Calculated properties

1. Ru self-diffusion along the Σ7 (21-30)[0001] symmetric tilt grain boundary in hcp Ru: PBEsol (remark: the same calculation in r2SCAN missed its lab check) migration barrier of the Ru vacancy (along [0001]) 1.23 eV, migration barrier of the Ru vacancy (along [4-510]) 2.10 eV, migration barrier of the Ru self-interstitial (along [0001]) 0.83 eV